Calculated properties

crystal & space group & case & theory & remark & result \\
\hline
WAlO$_4$ & C2/m & substitutional beryllium on the aluminum site, 1 out of 6 & DFT-PBEsol & - & theoretical energy separation between the highest filled and lowest empty states 0.000 eV \\
MnTeMoO$_6$ & - & substitutional chlorine on the oxygen site (3-fold site) in a sheet, 1 out of 24 & HSE03 & not the ground state & theoretical energy separation between the highest filled and lowest empty states 1.378 eV; net spin magnetization integrated over the cell 21 Bohr magnetons; maximum spin magnetic moment on a single atom 4.388 Bohr magnetons \\